ordered LuTa0.5Nb0.5O4 (space group P2); r²SCAN; mean high-frequency relative permittivity 4.553; n_avg (long-wavelength limit, mean over directions) 2.134
Cd3SnS2Se2 (space group Cmmm); PET-MAD-S 1.6 (machine-learned potential); lowest zone-center optical phonon frequency (negative if imaginary) 26.36 cm-1